Simulation summary

Formula	Symmetry	Case	Theory	Result	experiment
LaSb	No. 123	-	RPA@r2SCAN	ΔE (vs. Pm-3m phase) -90.14 meV/atom	-
cubic TaKO3	-	input structure in space group P4mm	GGA-PBEsol	ΔE (vs. Pm-3m phase) 0.00 meV/atom; Hill-averaged Poisson ratio 0.239; polycrystalline longitudinal sound velocity 7.325 km/s; polycrystalline transverse sound velocity 4.290 km/s; Debye temperature from elastic constants 606.9 K	Poisson's ratio 0.27, Debye temperature 594 K (cubic perovskite, from elastic constants, low-temperature limit)